Computed values

formula & system & method & result \\
\hline
the second transition state in the aqueous cleavage of the Sn-O bond of Sn(OH)3-OSn(OH)2CH3 (a cluster model of a tin-oxo resist) by HF & 3 further explicit waters, etchant at 1 mol/L, a path on which the metal first binds the new group; at this point: H transfer & ωB97M-V/SMD//B3LYP-D4 & Sn–O(leaving group) Wiberg bond index 0.48; IAO net charge q(Sn) of the central atom 1.96 e; leaving O atom charge (IAO) -0.96 e \\
first transition state in the aqueous cleavage of the Sn-O bond of Sn(CH3)(OH)2-OSn(OH)2CH3 (a cluster model of a tin-oxo resist) by HF with H3O⁺ & 3 further explicit waters, etchant at 1 mol/L, its parts already together, a path on which the metal first binds the new group; at this point: Sn-F forms & ωB97M-V/SMD//B3LYP-D4 & Sn–O(leaving group) Wiberg bond index 0.48; IAO net charge q(Sn) of the central atom 1.89 e; leaving O atom charge (IAO) -0.85 e; Wiberg bond order of the Sn–F bond being formed 0.08 \\
the third transition state in the aqueous cleavage of the Sn-O bond of Sn(CH3)(OH)2-OSn(OH)2CH3 (a cluster model of a tin-oxo resist) by HF2⁻ & 3 further explicit waters, etchant at 1 mol/L, a path on which the metal first binds the new group; at this point: 2 H transfers & ωB97M-V/SMD//B3LYP-D4 & Sn–O(leaving group) Wiberg bond index 0.40; IAO net charge q(Sn) of the central atom 1.89 e; leaving O atom charge (IAO) -0.93 e \\
the second intermediate in the aqueous cleavage of the Sn-O bond of Sn(OH)3-OSi(OH)3 (a cluster model of a silicate of Sn) by H3PO4 & 3 further explicit waters, etchant at 1 mol/L, a path on which the metal first binds the new group; at this point: with the bond whole and a new group other than water on the metal & ωB97M-V/SMD//B3LYP-D4 & Sn–O(leaving group) Wiberg bond index 0.30; IAO net charge q(Sn) of the central atom 1.97 e; leaving O atom charge (IAO) -0.88 e \\
third intermediate in the aqueous cleavage of the Sn-O bond of Sn(CH3)(OH)2-OSn(OH)2CH3 (a cluster model of a tin-oxo resist) by HF & 3 further explicit waters, etchant at 1 mol/L, a path on which the metal first binds the new group; at this point: with the bond whole and a new group other than water on the metal & ωB97M-V/SMD//B3LYP-D4 & Sn–O(leaving group) Wiberg bond index 0.22; IAO net charge q(Sn) of the central atom 1.90 e; leaving O atom charge (IAO) -0.71 e; Wiberg bond order (WBO) of the new tin–fluorine bond 0.45 \\
TS1 structure for attack of HBr on Sn(OH)$_{3}$-OSn(OH)$_{3}$ (a molecular model of SnO$_{2}$) leading to Sn–O cleavage in water & 3 further explicit waters, etchant at 1 mol/L, its parts already together, a path on which the metal first binds the new group; at this point: Sn-Br forms and H transfer & ωB97M-V/SMD//B3LYP-D4 & Sn–O(leaving group) Wiberg bond index 0.36; IAO net charge q(Sn) of the central atom 1.94 e; leaving O atom charge (IAO) -0.84 e; Wiberg bond order of the Sn–Br bond being formed 0.13 \\
the third transition state in the aqueous cleavage of the Sn-O bond of Sn(OH)3-OSi(OH)3 (a cluster model of a silicate of Sn) by H2O2 (keeping its O-O bond) & 3 further explicit waters, etchant at 1 mol/L, a path on which the metal first binds the new group; at this point: Sn-O breaks & ωB97M-V/SMD//B3LYP-D4 & Sn–O(leaving group) Wiberg bond index 0.06; IAO net charge q(Sn) of the central atom 1.96 e; leaving O atom charge (IAO) -0.90 e \\
first transition state in the aqueous cleavage of the Sn-O bond of Sn(OH)3-OIn(OH)2(H2O) (a cluster model of an oxide of In, Ga, Zn or Sn, such as IGZO or ITO) by HF with H3O⁺ & 3 further explicit waters, etchant at 1 mol/L, its parts already together, a path on which the metal first binds the new group; at this point: Sn-F forms & ωB97M-V/SMD//B3LYP-D4 & Sn–O(leaving group) Wiberg bond index 0.45; IAO net charge q(Sn) of the central atom 1.97 e; leaving O atom charge (IAO) -0.86 e; Wiberg bond order of the Sn–F bond being formed 0.05 \\
aqueous Sn–O cleavage intermediate of Sn(OH)$_{3}$-OSn(OH)$_{3}$ (cluster model for SnO$_{2}$) with Cl⁻ as the attacking species & 3 further explicit waters, etchant at 1 mol/L, a path on which the metal first binds the new group; at this point: with the bond whole and a new group other than water on the metal & ωB97M-V/SMD//B3LYP-D4 & Sn–O(leaving group) Wiberg bond index 0.40; IAO net charge q(Sn) of the central atom 1.83 e; leaving O atom charge (IAO) -0.86 e; Wiberg bond order (WBO) of the new tin–chlorine bond 0.60 \\
second transition state in the aqueous cleavage of the Sn-O bond of Sn(OH)3-OZn(OH)(H2O)2 (a cluster model of an oxide of In, Ga, Zn or Sn, such as IGZO or ITO) by HF & 3 further explicit waters, etchant at 1 mol/L, a path on which the metal first binds the new group; at this point: 2 H transfers & ωB97M-V/SMD//B3LYP-D4 & Sn–O(leaving group) Wiberg bond index 0.27; IAO net charge q(Sn) of the central atom 1.97 e; leaving O atom charge (IAO) -0.85 e \\
second transition state in the aqueous cleavage of the Sn-O bond of Sn(OH)3-OSi(OH)3 (a cluster model of a silicate of Sn) by HF2⁻ & 3 further explicit waters, etchant at 1 mol/L, a path on which the metal first binds the new group; at this point: Sn-F forms & ωB97M-V/SMD//B3LYP-D4 & Sn–O(leaving group) Wiberg bond index 0.61; IAO net charge q(Sn) of the central atom 2.01 e; leaving O atom charge (IAO) -1.03 e; Wiberg bond order of the Sn–F bond being formed 0.07 \\
transition state in the aqueous cleavage of the Sn-O bond of Sn(OH)3-OSn(OH)2CH3 (a cluster model of a tin-oxo resist) by OH⁻ & 3 further explicit waters, etchant at 1 mol/L, hydrolysis; at this point: Sn-O breaks & ωB97M-V/SMD//B3LYP-D4 & Sn–O(leaving group) Wiberg bond index 0.06; IAO net charge q(Sn) of the central atom 1.93 e; leaving O atom charge (IAO) -0.92 e \\
second transition state in the aqueous cleavage of the Sn-O bond of Sn(OH)3-OIn(OH)2(H2O) (a cluster model of an oxide of In, Ga, Zn or Sn, such as IGZO or ITO) by H3PO4 & 3 further explicit waters, etchant at 1 mol/L, a path on which the metal first binds the new group; at this point: Sn-O forms & ωB97M-V/SMD//B3LYP-D4 & Sn–O(leaving group) Wiberg bond index 0.43; IAO net charge q(Sn) of the central atom 1.97 e; leaving O atom charge (IAO) -0.87 e; Wiberg bond order of the Sn–O bond being formed 0.07 \\
second transition state in the aqueous cleavage of the Sn-O bond of Sn(OH)3-OIn(OH)2(H2O) (a cluster model of an oxide of In, Ga, Zn or Sn, such as IGZO or ITO) by oxalic acid & 3 further explicit waters, etchant at 1 mol/L, a path on which the metal first binds the new group; at this point: Sn-O breaks & ωB97M-V/SMD//B3LYP-D4 & Sn–O(leaving group) Wiberg bond index 0.05; IAO net charge q(Sn) of the central atom 2.01 e; leaving O atom charge (IAO) -0.92 e \\
third transition state in the aqueous cleavage of the Sn-O bond of Sn(OH)3-OSi(OH)3 (a cluster model of a silicate of Sn) by HF2⁻ & 3 further explicit waters, etchant at 1 mol/L, a path on which the metal first binds the new group; at this point: 2 H transfers & ωB97M-V/SMD//B3LYP-D4 & Sn–O(leaving group) Wiberg bond index 0.35; IAO net charge q(Sn) of the central atom 2.00 e; leaving O atom charge (IAO) -0.96 e \\
the intermediate in the aqueous cleavage of the Sn-O bond of Sn(OH)3-OSn(OH)3 (a cluster model of SnO2) by HBr & 3 further explicit waters, etchant at 1 mol/L, its parts already together, a path on which the metal first binds the new group; at this point: with the bond whole and a new group other than water on the metal & ωB97M-V/SMD//B3LYP-D4 & Sn–O(leaving group) Wiberg bond index 0.42; IAO net charge q(Sn) of the central atom 1.80 e; leaving O atom charge (IAO) -0.85 e; Wiberg bond order (WBO) of the new tin–bromine bond 0.69 \\
second transition state in the aqueous cleavage of the Sn-O bond of Sn(OH)3-OSn(OH)2CH3 (a cluster model of a tin-oxo resist) by HCl & 3 further explicit waters, etchant at 1 mol/L, its parts already together, a path on which the metal first binds the new group; at this point: Sn-O breaks & ωB97M-V/SMD//B3LYP-D4 & Sn–O(leaving group) Wiberg bond index 0.06; IAO net charge q(Sn) of the central atom 1.83 e; leaving O atom charge (IAO) -0.89 e \\
first intermediate in the aqueous cleavage of the Sn-O bond of Sn(CH3)(OH)2-OSn(OH)2CH3 (a cluster model of a tin-oxo resist) by HF2⁻ & 3 further explicit waters, etchant at 1 mol/L, a path on which the metal first binds the new group; at this point: with the bond whole and a new group other than water on the metal & ωB97M-V/SMD//B3LYP-D4 & Sn–O(leaving group) Wiberg bond index 0.67; IAO net charge q(Sn) of the central atom 1.87 e; leaving O atom charge (IAO) -1.01 e; Wiberg bond order (WBO) of the new tin–fluorine bond 0.38 \\
third transition state for Sn–O bond cleavage in Sn(OH)$_{3}$-OSn(OH)$_{3}$ (SnO$_{2}$ cluster model) by H$_{2}$SO$_{4}$ in water & 3 further explicit waters, etchant at 1 mol/L, its parts already together, a path on which the metal first binds the new group; at this point: Sn-O breaks & ωB97M-V/SMD//B3LYP-D4 & Sn–O(leaving group) Wiberg bond index 0.06; IAO net charge q(Sn) of the central atom 1.98 e; leaving O atom charge (IAO) -0.71 e \\
the intermediate in the aqueous cleavage of the Sn-O bond of Sn(OH)3-OZn(OH)(H2O)2 (a cluster model of an oxide of In, Ga, Zn or Sn, such as IGZO or ITO) by HCl & 3 further explicit waters, etchant at 1 mol/L, its parts already together, a path on which the metal first binds the new group; at this point: with the bond whole and a new group other than water on the metal & ωB97M-V/SMD//B3LYP-D4 & Sn–O(leaving group) Wiberg bond index 0.43; IAO net charge q(Sn) of the central atom 1.82 e; leaving O atom charge (IAO) -0.99 e; Wiberg bond order (WBO) of the new tin–chlorine bond 0.55 \\
second intermediate in the aqueous cleavage of the Sn-O bond of Sn(CH3)(OH)2-OSn(OH)2CH3 (a cluster model of a tin-oxo resist) by HF2⁻ & 3 further explicit waters, etchant at 1 mol/L, a path on which the metal first binds the new group; at this point: with the bond whole and a new group other than water on the metal & ωB97M-V/SMD//B3LYP-D4 & Sn–O(leaving group) Wiberg bond index 0.69; IAO net charge q(Sn) of the central atom 1.89 e; leaving O atom charge (IAO) -1.04 e \\
aqueous Sn–O cleavage intermediate of Sn(OH)$_{3}$-OSn(OH)$_{3}$ (cluster model for SnO$_{2}$) with F⁻ as the attacking species & 3 further explicit waters, etchant at 1 mol/L, a path on which the metal first binds the new group; at this point: with the bond whole and a new group other than water on the metal & ωB97M-V/SMD//B3LYP-D4 & Sn–O(leaving group) Wiberg bond index 0.19; IAO net charge q(Sn) of the central atom 1.98 e; leaving O atom charge (IAO) -0.69 e; Wiberg bond order (WBO) of the new tin–fluorine bond 0.46 \\
intermediate (INT) along the aqueous-phase pathway for Sn–O bond breaking by the HF$_{2}$⁻ anion in the Sn(OH)$_{3}$-OSn(OH)$_{3}$ cluster model of SnO$_{2}$ & no further explicit waters, etchant at 1 mol/L, a path on which the metal first binds the new group; at this point: with the bond whole and a new group other than water on the metal & ωB97M-V/SMD//B3LYP-D4 & Sn–O(leaving group) Wiberg bond index 0.63; IAO net charge q(Sn) of the central atom 2.02 e; leaving O atom charge (IAO) -1.04 e; Wiberg bond order (WBO) of the new tin–fluorine bond 0.45 \\
the second transition state in the aqueous cleavage of the Sn-O bond of Sn(OH)3-OGa(OH)2(H2O) (a cluster model of an oxide of In, Ga, Zn or Sn, such as IGZO or ITO) by HF2⁻ & 3 further explicit waters, etchant at 1 mol/L, a path on which the metal first binds the new group; at this point: Sn-O breaks & ωB97M-V/SMD//B3LYP-D4 & Sn–O(leaving group) Wiberg bond index 0.06; IAO net charge q(Sn) of the central atom 2.00 e; leaving O atom charge (IAO) -0.90 e \\
first intermediate in the aqueous cleavage of the Sn-O bond of Sn(OH)3-OIn(OH)2(H2O) (a cluster model of an oxide of In, Ga, Zn or Sn, such as IGZO or ITO) by H2O2 (keeping its O-O bond) & 3 further explicit waters, etchant at 1 mol/L, a path on which the metal first binds the new group; at this point: with the bond whole and a new group other than water on the metal & ωB97M-V/SMD//B3LYP-D4 & Sn–O(leaving group) Wiberg bond index 0.41; IAO net charge q(Sn) of the central atom 1.94 e; leaving O atom charge (IAO) -0.87 e \\
transition state in the aqueous cleavage of the Sn-O bond of Sn(OH)3-OSn(OH)3 (a cluster model of SnO2) by acid hydrolysis with H3O⁺ & 1 further explicit water, etchant at 1 mol/L, hydrolysis; at this point: Sn-O breaks & ωB97M-V/SMD//B3LYP-D4 & Sn–O(leaving group) Wiberg bond index 0.04; IAO net charge q(Sn) of the central atom 2.02 e; leaving O atom charge (IAO) -0.89 e \\
third intermediate in the aqueous cleavage of the Sn-O bond of Sn(CH3)(OH)2-OSn(OH)2CH3 (a cluster model of a tin-oxo resist) by HF2⁻ with NH4⁺ & 3 further explicit waters, etchant at 1 mol/L, its parts already together, a path on which the metal first binds the new group; at this point: with the bond whole and a new group other than water on the metal & ωB97M-V/SMD//B3LYP-D4 & Sn–O(leaving group) Wiberg bond index 0.33; IAO net charge q(Sn) of the central atom 1.88 e; leaving O atom charge (IAO) -0.89 e \\
first intermediate in the aqueous cleavage of the Sn-O bond of Sn(OH)3-OGa(OH)2(H2O) (a cluster model of an oxide of In, Ga, Zn or Sn, such as IGZO or ITO) by HCl & 3 further explicit waters, etchant at 1 mol/L, its parts already together, a path on which the metal first binds the new group; at this point: with the bond whole and a new group other than water on the metal & ωB97M-V/SMD//B3LYP-D4 & Sn–O(leaving group) Wiberg bond index 0.60; IAO net charge q(Sn) of the central atom 1.83 e; leaving O atom charge (IAO) -1.00 e; Wiberg bond order (WBO) of the new tin–chlorine bond 0.64 \\
second intermediate in the aqueous cleavage of the Sn-O bond of Sn(OH)3-OSi(OH)3 (a cluster model of a silicate of Sn) by HF with H3O⁺ & 3 further explicit waters, etchant at 1 mol/L, its parts already together, a path on which the metal first binds the new group; at this point: with the bond whole and a new group other than water on the metal & ωB97M-V/SMD//B3LYP-D4 & Sn–O(leaving group) Wiberg bond index 0.32; IAO net charge q(Sn) of the central atom 2.03 e; leaving O atom charge (IAO) -0.87 e; Wiberg bond order (WBO) of the new tin–fluorine bond 0.50 \\
the third transition state in the aqueous cleavage of the Sn-O bond of Sn(CH3)(OH)2-OSn(OH)2CH3 (a cluster model of a tin-oxo resist) by HF2⁻ with NH4⁺ & 3 further explicit waters, etchant at 1 mol/L, its parts already together, a path on which the metal first binds the new group; at this point: 2 H transfers & ωB97M-V/SMD//B3LYP-D4 & Sn–O(leaving group) Wiberg bond index 0.33; IAO net charge q(Sn) of the central atom 1.88 e; leaving O atom charge (IAO) -0.90 e \\
first intermediate in the aqueous cleavage of the Sn-O bond of Sn(OH)3-OIn(OH)2(H2O) (a cluster model of an oxide of In, Ga, Zn or Sn, such as IGZO or ITO) by HF2⁻ & 3 further explicit waters, etchant at 1 mol/L, a path on which the metal first binds the new group; at this point: with the bond whole and a new group other than water on the metal & ωB97M-V/SMD//B3LYP-D4 & Sn–O(leaving group) Wiberg bond index 0.38; IAO net charge q(Sn) of the central atom 1.97 e; leaving O atom charge (IAO) -0.89 e; Wiberg bond order (WBO) of the new tin–fluorine bond 0.43 \\
second transition state in the aqueous cleavage of the Sn-O bond of Sn(OH)3-OIn(OH)2(H2O) (a cluster model of an oxide of In, Ga, Zn or Sn, such as IGZO or ITO) by HF & 3 further explicit waters, etchant at 1 mol/L, a path on which the metal first binds the new group; at this point: Sn-O breaks & ωB97M-V/SMD//B3LYP-D4 & Sn–O(leaving group) Wiberg bond index 0.06; IAO net charge q(Sn) of the central atom 2.00 e; leaving O atom charge (IAO) -0.94 e \\